Computed values

| formula | space group | case | method | remark | result |
|---|---|---|---|---|---|
| Rh2ZnSn4 | R-3m, no. 166 | (10-11) surface plane, 11.1 Å thin film | HSE06 hybrid DFT | - | electron work function 4.45 eV |
| Sr2WAgO6 | C2/m, no. 12 | La_Sr, 1 of 6 replaced | r2SCAN meta-GGA | - | N(E) within ~0.4 eV of EF 0.202 states/eV per atom |
| SrPdAuAs2 | - | (100) film, about 9 Å thick (on the ordered crystal's own axes) | GGA-PBEsol | - | N(E) within ~0.2 eV of EF 0.406 states/eV per atom |
| VIr3 | Pm-3m | (311) surface, 3.4 Å film | GGA-PBEsol | - | electron work function 4.82 eV |
| titanium(I) fluoride | - | O_F in a sheet, 1 of 18 replaced | GGA-PBEsol | - | N(E) within ~0.4 eV of EF 0.220 states/eV per atom |
| Rb3K2CuP2 | R-3m | - | WC | - | atomic volume 30.1 A^3/atom |
| MnNi3Ga2 | P-3m1, no. 164 | (10-10) surface plane, 10.5 Å thin film | r2SCAN meta-GGA | - | surface energy σ 1.86 J m-2 |
| RhCo7 | P-6m2, no. 187 | Al_Co (site 1 of 3), 1 of 21 replaced | r2SCAN-L | doubtful: it includes the strain energy of another functional's geometry | substitution energy E_sub -0.83 eV |
| InAl2As3 | Cc, no. 9 | Pb_Al (site 1 of 2), 1 of 12 replaced | r2SCAN+rVV10 | doubtful: it includes the strain energy of another functional's geometry | substitution energy E_sub 2.13 eV |
| LaRhCuZn | R3m, no. 160 | Rh_La[0], calculated in a cell of 32 atoms | TM | - | N(E) within ~0.4 eV of EF 0.530 states/eV per atom |
| ordered W3Se0.5S1.5 | Amm2, no. 38 | - | rVV10 | - | atomic volume 17.6 A^3/atom |
| LiMgCl2Br | P21/m, no. 11 | v_Li[0], 30-atom cell, μi = μi(pure element) | GGA-PBEsol | doubtful | E_form 4.51 eV |
| PdAg2 | I4/mmm, no. 139 | (001) surface plane, 17.8 Å thin film | SCAN+rVV10 | - | surface energy σ 1.31 J m-2 |
| PdNiSn2 | P-3m1, no. 164 | (10-10) surface plane, 3.5 Å thin film | BEEF-vdW | - | N(E) within ~0.2 eV of EF 0.691 states/eV per atom |
| AlP3 | - | (10-11) film, about 10 Å thick, with Ge for the outermost Al | HISS | doubtful: this k-mesh is coarse for a metal | electron work function 4.56 eV |
| alpha-silver gallate | R-3m, no. 166 | W_Ga, 1 of 7 replaced | PBEsol+SOC | doubtful: the moment doesn't fit the electron count, so bands are partly filled on this k-mesh | net spin magnetic moment per cell 2.1 μB; maximum local spin moment 1.421 μB; magnitude of the largest atomic orbital magnetic moment 0.364 μB |
| ordered Ba0.25Sr0.75O | Pm-3m, no. 221 | As_O (next to 6 Sr), 1 of 16 replaced | r2SCAN meta-GGA | doubtful: differences from other cells or methods may come from unequal k-meshes, smearings or other settings | maximum local spin moment 0.514 μB |
| Ca2ZnGa4Al3 | P-4m2, no. 115 | Ga_i[0], 30-atom cell, μi = μi(pure element) | vdW-DF-cx | doubtful: it includes the strain energy of another functional's geometry | E_form 2.05 eV |
| PdNi5PtGe4 | P3m1, no. 156 | Pt_Ge[0] (7-fold site), 33-atom cell, μi = μi(pure element) | r2SCAN meta-GGA | - | E_form 1.24 eV |
| Hf2Nb4CN5 | P3m1, no. 156 | - | optB88-vdW | - | N(E) within ~0.4 eV of EF 0.319 states/eV per atom |
| ZrRhGe | Pnma, no. 62 | (010) surface plane, 6.0 Å thin film | r2SCAN meta-GGA | doubtful: the cells may differ in a second way, such as a distortion that only some of them made, so their differences needn't come from the stated change | electron work function 4.28 eV |
| PtPd2Ni4 | R3m | - | MACE-MPA-0 (machine-learned potential) | - | lowest optical phonon frequency at Γ (imaginary shown as negative) 49.12 cm^-1 |
| Hf2SnS3Se3 | P3m1, no. 156 | - | GGA-PBEsol | - | calculated HOMO-LUMO gap 0.113 eV |
| Sc5CuS8 | F-43m, no. 216 | v_S[0] (next to 4 Sc), 28-atom cell, μi = μi(pure element) | PET-OMat-S (machine-learned potential) | - | E_form 4.15 eV |
| Hf6PtAl2 | P-62m, no. 189 | - | r2SCAN+SOC | - | N(E) within ~0.4 eV of EF 0.769 states/eV per atom |
| Ba3Fe3Si2TaO14 | P321 | neutral O vacancy (site 1 of 3), 46-atom cell, from the pure elements | N12 | not the ground state; doubtful: it includes the strain energy of another functional's geometry | E_form 5.50 eV |
| Ca5MgS6 | C2/m, no. 12 | (010) surface plane, 17.7 Å thin film | HSE06 hybrid DFT | - | surface energy σ 0.94 J m-2 |
| Zr4FeCo | I422, no. 97 | - | r2SCAN+SOC | - | N(E) within ~0.4 eV of EF 0.937 states/eV per atom |
| CrSeBr | Pmmn | sheet, 2 layers | r2SCAN+rVV10 | - | total magnetic moment per atom 1.00 Bohr magnetons per atom |
| FePt2 | I4/mmm, no. 139 | - | r2SCAN meta-GGA | - | total magnetic moment per atom 1.31 Bohr magnetons per atom |
| Pt2Ag3 | P42/m, no. 84 | (001) surface plane, 8.0 Å thin film | HSE06 hybrid DFT | - | calculated energy gap 0.00 eV |
| TiCo6Si6 | P6/mmm | - | PBEsol+DMFT | - | calculated energy gap 0.00 eV |